{"formula": "OsAg2CuO4", "sg": "P2/m", "xc": "r²SCAN", "⟨d_NN⟩ (Os site, 6-fold coordination) [angstrom]": 2.000}
{"formula": "OsAsSe", "sg": "P21/c", "xc": "HSE06", "⟨d_NN⟩ (Os site, 6-fold coordination) [angstrom]": 2.463}
{"formula": "OsAlO4", "sg": "P21/c", "xc": "r²SCAN", "remark": "doubtful", "⟨d_NN⟩ (Os site, 6-fold coordination) [angstrom]": 1.952}